Computed values

When an In atom (bonded to 5 O; 2.95 Å from the defect) at interstitial H (charge +1; as a hydroxyl; nearest metals Ga at 2.5 Å, Ga at 2.5 Å, Zn at 2.6 Å, In at 2.9 Å and In at 3.2 Å) in a-InGaZnO4 at a low density of 4.75 g/cm³ is calculated with LAK on r²SCAN geometries (remark: such values missed their lab check, which had only other elements; a learned potential made the glass; the structure isn't a minimum in HSE06), the quadrupole coupling C_Q of ¹¹⁵In is -222 MHz.